Simulation summary

According to DFT (LDA), Mg2TaN3 (C2/c) (+0.75% uniaxial strain along [010]) has a computed smallest valence-to-conduction band gap at the same k-point of 2.325 eV. At the HISS level, triclinic CuSe6Y3 (P-1) (+1% uniaxial strain parallel to [001]) (remark: doubtful) shows a computed smallest valence-to-conduction band gap at the same k-point of 0.687 eV. At the GW (G₀W₀@r2SCAN) level, Au2Bi2O2SSe (P4mm) (on the lattice of Ag2Bi2O2SSe) shows a computed smallest valence-to-conduction band gap at the same k-point of 0.758 eV. According to DFT-HSE06, AlGaNb2O8 (Cm) (+1% uniaxial strain along [001], other dimensions held) has a computed smallest valence-to-conduction band gap at the same k-point of 5.359 eV.